Within r2SCAN, an O atom (bonded to 3 In and 1 Zn; 2.57 Å from the defect) at interstitial H (charge -1; as H on metal; nearest metals Ga at 1.6 Å, Zn at 1.8 Å, Ga at 2.9 Å, In at 3.0 Å and Ga at 3.2 Å) in amorphous InGaZnO₄ (remark: such values missed their lab check; a learned potential made the glass; usually not the lowest form at this charge) is found to have a ¹⁷O quadrupolar coupling constant C_Q of -2.10 MHz and a quadrupole asymmetry parameter η of 0.77.